Simulation summary

When As₄S₃Te₃ (No. 12) (on the lattice of Sb4S3Te3) is calculated with PBE+D3(BJ) (remark: doubtful: the result may have an error that comes from the set-up or the analysis), the mean first-shell distance at the As site is 2.737 angstrom.
When AlBAs2 (C2/m) is calculated with rev-vdW-DF2, the mean first-shell distance at the As site is 2.118 angstrom.
We ran DFT-PBEsol on Sn₂GeSi₃As₈ (No. 6) and found that its mean first-shell distance at the As site is 2.450 angstrom.